Calculated properties

SiSe₂ (C2) by DFT (PBEsol) => ρ 3.353 g/cm³, mean nearest-neighbour distance 2.293 Å, lattice parameter along the a axis 8.706 Å, lattice parameter b 10.08 Å, cell parameter along the c axis 8.538 Å, interaxial angle β in the conventional cell 100.3 degrees [experimental value: SiSe2 (phase not stated): density = 3.665 g/cm³]
ordered Ge₀.₅Sn₂.₅N₄ (I4̄) by PET-OMat-S (machine-learned potential) => lowest optical phonon frequency at Γ (imaginary shown as negative) 79.22 cm^-1
Ta₂TiVGe₄ (P2/m) by DFT (PBE) => density of states within about 0.2 eV of the Fermi energy 0.691 states/eV per atom, near-EF spin polarization 7.73 %, maximum local spin moment 0.934 μB
YIn3N4 (Cmmm), +1.5% biaxial strain in the (100) plane by MACE-MPA-0 (machine-learned potential) => V/N 13.8 A^3/atom